r2SCAN on HSE06 geometries predicts that the Ti_{Al}-Zr_{Al} associate in wurtzite aluminum nitride (charge 0, spin 1, about Cs symmetry, nucleus: N with 2 Al at 1.83 Å, 1 Zr at 2.03 Å and 1 Ti at 2.10 Å, 2.1 Å from the atom with the most spin) (remark: the ground state is unsure; in a test radical the isotropic part was over 25% off the all-electron value) has an isotropic ¹⁴N hfcc of -1.08 MHz and an axial part b of the ¹⁴N hyperfine interaction (A∥ = a_iso + 2b) of -1.23 MHz.